Simulation summary

[ωB97M-V//r2SCAN+rVV10] AlF₃/α-AlF₃(01-12) with one AlF₃ unit added, reaction Al* + F* + Htfac(g) → Al(tfac)* + HF(g) (tfac = trifluoroacetylacetonate) at the added Al atom (originally bonded to 5 F), surface unit cell of 1.92 nm² (remark: not checked against measurements; a state may be metastable): ΔE of ligand uptake = -0.63 eV
[rev-vdW-DF2//r2SCAN+rVV10] fluorinated (-111)-oriented slab of monoclinic ZrO₂ with 18.0 × 10¹⁴ fluorine atoms per cm², reaction Zr* + CH3CN(g) → Zr(CH3CN)* at a top Zr atom (originally bonded to 6 F; already out on the surface, 6.4 Å from its lattice site), reconstructed surface, 1.33 nm² cell (remark: not checked against measurements; includes a rearrangement of the surface; the surface has many rebuilt forms, and lower ones may exist; the surface is metastable, as it has a lower form): ΔE of ligand uptake = -1.25 eV